First-principles data

cluster of 6 Fe atoms on adsorbate-free Si(100) in the p(2×2) buckled-dimer reconstruction, putative global minimum, unreacted with the surface by rev-vdW-DF2 (remark: the same calculation in r2SCAN+rVV10 missed its lab check; an atom lies within the surface; the lowest form lies wholly beneath the top layer; includes a change of depth between the clusters; the intact adatom is only metastable; a larger cell may hold a lower, longer shape; rests on an intact structure that is metastable against reacting with the surface; a cluster reacted with the surface in this method; its magnetic state differs between methods; the flat form isn't level) -> detachment energy of one atom to an isolated adatom 2.43 eV
amorphous InGaZnO4, O atom (bonded to 2 In and 1 Zn; 3.38 Å from the defect) at an O vacancy holding one H (charge -1; as H on metal; the missing O was bonded to 1 In, 1 Ga and 1 Zn; nearest metals Zn at 1.7 Å, In at 1.9 Å, Ga at 2.3 Å, Ga at 2.6 Å and Ga at 3.1 Å) by HSE06 on r²SCAN geometries (remark: such values missed their lab check; a learned potential made the glass; it may ionize in a larger cell; metals trap two of the electrons, and in HSE06 such forms are almost never as stable as charge +1) -> nuclear quadrupole coupling constant C_Q of ¹⁷O 5.53 MHz